Calculated properties

At the r2SCAN+rVV10 on rev-vdW-DF2 geometries level, an ordered monolayer of the thiol C10H5F17S (R-SH → RS* + ½ H2, R = 1H,1H,2H,2H-perfluorodecyl) on adsorbate-free Ni(111) surface (2.4 molecules/nm², 1 per cell) (remark: not checked against measurements; uncertain by about 0.2 μB) shows a ΔM_spin of the FM slab upon adsorption of -0.3 μB per molecule.
At the optB88-vdW on rev-vdW-DF2 geometries level, an ordered monolayer of the thiol C12H26S (R-SH → RS* + ½ H2, R = dodecyl) on bare Co(0001) (4.76 molecules per nm², 1 per cell) (remark: not checked against measurements; uncertain by about 0.2 μB) shows a ΔM_spin of the FM slab upon adsorption of -0.7 μB per molecule.